Calculated properties

* rhombohedral molybdenum beryllium carbide (Mo$_{2}$Be$_{10}$C$_{7}$) (space group R$\bar{3}$m, #166): HSE06 Heyd–Scuseria–Ernzerhof (HSE06) energy gap E$_{g}$ 0.00 eV
* NiVO(AsO4) (space group C2/c): r2SCAN+U ΔH$_{f}$ -1.75 eV per atom
* triclinic iron tungsten fluoride (FeWF$_{6}$) (space group P$\bar{1}$, #2): r2SCAN+U ΔH$_{f}$ -2.64 eV per atom
* T2-MgAl$_{2}$C$_{2}$: diffusion Monte Carlo on cohesion (with LDA's fixed nodes, against r2SCAN) diffusion Monte Carlo correction to the cohesive energy -0.09 eV per atom
* cubic Rb-Pt-Tl compound RbPtTl$_{3}$ (space group Pm$\bar{3}$m, #221): r²SCAN mass density 9.18 g/cm³, atomisation energy per atom 2.62 eV per atom, DOS at the Fermi level 0.67 per eV per atom
* orthorhombic molybdenum gallium germanide (MoGaGe) (space group Fdd2, #43): r²SCAN B$_{0}$ 173 GPa
* orthorhombic Pd-Au-Sn compound Pd$_{2}$AuSn$_{6}$ (space group Immm, #71): r²SCAN volume per atom 23.5 Å³/atom
* rhombohedral Sr$_{3}$S$_{2}$I$_{2}$ (space group R$\bar{3}$m, #166): r2SCAN+rVV10 net spin moment 0.00 μB/atom